[GFN1-xTB (tight binding)] ordered Ga0.5Al0.5P0.75Sb0.25 in R3m, #160, +6.75% shear strain between [0001] and [1-100]: lowest optical phonon at the zone centre (negative if imaginary) = 25.50 cm⁻¹
[DFT (PBEsol)] Cs1 O8 Rb1 Se2 Sr1 in R3m, #160: volume = 16.9 Å³ per atom
[HSE06 hybrid DFT] Au1 Bi1 F6 in Fm-3m, #225 (remark: doubtful: a missing or small moment may come from starting with too little spin, or none; without LO-TO splitting): highest zone-center phonon frequency = 371 cm⁻¹
[DFT (PBEsol)] Pd2 Re1 in Cmcm, #63: density of states within about 0.2 eV of the Fermi level = 0.725 states/eV per atom
[PET-OMAD-S (machine-learned potential)] GaAl4As4Sb in Imm2: elastic Debye temperature = 328.1 K
[DFT-LDA] ordered Ga0.5Al0.5As0.25Sb0.75 in Cm, #8: calculated band gap = 0.47 eV
[DFT-LDA] CuSnSb2 in Cmmm: calculated band gap = 0.00 eV
[PET-OMAD-S (machine-learned potential)] Bi1 Ca2 Mg1 N1 in P4/mmm, #123: lowest optical phonon at the zone centre (negative if imaginary) = 70.31 cm⁻¹
[DFT-LDA] In2 N3 Sc1 in Immm, #71 (remark: doubtful: it includes the strain energy of another functional's geometry): formation energy = -0.71 eV per atom
[r2SCAN-L] ScHfN in P-6m2: volume = 15.4 Å³ per atom
[DFT (PBEsol)] Sc4CuAg3 in Im-3m: formation energy = -0.27 eV per atom
[HSE06 hybrid DFT] Mg6AlGe in P4/mmm: volume = 20.4 Å³ per atom